First-principles data

At the r²SCAN+D4 level, Al2SbAs (R-3m) (remark: doubtful: it includes the strain energy of another functional's geometry) shows a ΔE_f of -0.13 eV/atom. At the GGA-PBEsol level, BiPd2Te (P-6m2) (+2.4% axial strain in the [1-100] direction) shows a D(E) averaged from about 0.2 eV below to about 0.2 eV above E_F of 0.517 states/eV per atom, an average v_F of 5.788 10⁵ m/s, a strain energy E_s of 2.242 meV per atom and an axial stress under uniaxial loading (tensile positive) of 1.387 GPa. At the rMS-RPBEl level, ReMoS4 (P-6m2) shows a reflectivity R(λ = 589 nm) of 36.13 %, a refractive index at 589 nm of 3.897, an extinction coefficient k at 589 nm of 0.651, a refractive index at 193 nm of 1.887 and an extinction coefficient k at 193 nm of 2.362. At the r²SCAN level, Al3Hg2IrHf3 (P-62m) (P = 12 GPa) shows an average volume per atom of 17.1 Å³ per atom.